Computed values

DFT (PBEsol) run on Y5Mg intermetallic [P-6m2], on the lattice of Ca5Mg finished: DOS within ~0.2 eV of EF = 2.095 states/eV per atom, orientationally averaged unscreened plasma frequency = 1.981 eV, unscreened plasma energy in the basal plane = 2.097 eV, bare c-axis plasma frequency ωp,c = 1.727 eV, ρ0λ averaged over transport directions = 21.90 10⁻¹⁶ Ω m², ab-plane ρ × λ = 20.32 10⁻¹⁶ Ω m²
hybrid DFT (HSE06) run on scandium aluminate [R-3] finished: calculated band gap = 6.37 eV
DFT (LDA) run on Nb2VRh intermetallic [P4/mmm] finished: frequency of the lowest Γ-point optical mode (negative values denote imaginary frequencies) = 127.2 cm⁻¹
DFT (LDA) run on hafnium tin sulfide HfSnS4 [P-3m1], +1% biaxial strain in the (0001) plane finished: cell volume per atom = 21.5 Å³/atom
MS2 run on B4PAs2Sb [R3m], -0.5% biaxial strain in the (11-20) plane finished: calculated lowest direct bandgap = 2.136 eV
DFT (r2SCAN) run on AuIn2 intermetallic [I4/mcm] finished: room-temperature resistivity = 17.5 μΩ-cm [observed: AuIn2 (Fm-3m): resistivity = 6.3 μΩ cm (273 K)]
hybrid DFT (HSE06) run on Sc4S3O4 [Amm2] finished: cell volume per atom = 14.1 Å³/atom
r2SCAN+rVV10 run on Ga4InP3As2 [R3m], +0.5% uniaxial strain along [11-20] finished: cell volume per atom = 22.1 Å³/atom
DFT (r2SCAN) run on BaAuNaTeSe [P2] finished: ΔHf = -1.30 eV/atom
DFT (LDA) run on ordered Hf0.75Zr0.25C [Pmmm] finished: DOS within ~0.2 eV of EF = 0.137 states/eV per atom
PET-OMat-S (machine-learned potential) run on Al2SbAs [P4/mmm], -1.2% uniaxial strain along [110] finished: frequency of the lowest Γ-point optical mode (negative values denote imaginary frequencies) = -78.69 cm⁻¹
hybrid DFT (HSE06) run on SrNiGe [P4/nmm] finished: DOS within ~0.2 eV of EF = 0.625 states/eV per atom